First-principles data

Crystal; Symmetry; Case; Functional; Net spin on all the C atoms [electrons]; Net spin on all the Si atoms [electrons]
4H-SiC; P63mc; carbon–carbon defect pair (C_Si–C_Si), 4H polytype, charge +1, spin 1/2, on the quasi-cubic site of Si and the quasi-cubic site of Si, about C1 symmetry; DD-PBE0 on HSE06 geometries; 0.93; 0.07